Calculated properties

Q: What does r2SCAN give for a neutral Si-on-Ge antisite in CaIr2SiGe (space group I4mm) (25-atom cell)?
A: The avg. 1NN radial relaxation around the defect (+ outward, − inward) is -0.038 Å and the displacement d_max of the most displaced host atom is 0.078 Å.

Q: What does PBEsol give for LuYS3 (space group No. 63)?
A: The average electron effective mass is 0.58 m₀.

Q: What does optPBE-vdW give for a substitutional Te impurity at the Lu site (Te_Lu) in M'-TaLuO4 (1 in 4)?
A: The total magnetic moment per cell is 0.999 Bohr magnetons and the maximum local spin moment is 0.313 Bohr magnetons.

Q: What does rMS-RPBEl give for ordered MoS0.5Te1.5 (space group No. 25)?
A: The computed widest gap in the density of states around E_F is 0.517 eV and the computed ε(lowest unoccupied) − ε(highest occupied) is 0.517 eV.

Task: estimate the HSE06 result for neutral S on the C site (S_C) in Sc8CN3S3 (space group No. 166) (60-atom cell).
Answer: near-Fermi-level density of states (DOS, window half-width ≈ 0.4 eV) 0.287 states/eV per atom

Q: What does HSE12 give for the neutral Rh self-interstitial (Rh_i) in Pd3RhCa2Ge4 (space group No. 115) (40-atom cell)?
A: The near-Fermi-level density of states (DOS, window half-width ≈ 0.4 eV) is 0.321 states/eV per atom.

Q: What does SevenNet-l3i5+D3(BJ) (machine-learned potential) give for Sr2CuSb (space group I4/mmm)?
A: The K_0 is 41 GPa.

Q: What does r2SCAN give for a neutral O interstitial in Ti4MoSi3 (space group Cmmm) (32-atom cell)?
A: The displacement d_max of the most displaced host atom is 0.286 Å.